gas-phase abstraction reaction of Cl atoms with Ti(CH₃)Cl₃ to give Ti(CH₂)Cl₃ and HCl by PW6B95-D3(BJ)//ωB97X-D3(BJ) (remark: the same calculation in ωB97M-V missed its lab check on activation energies) => H(TS) − H(separated reactants) at 298 K on the doublet (S = 1/2) surface -12.5 kJ/mol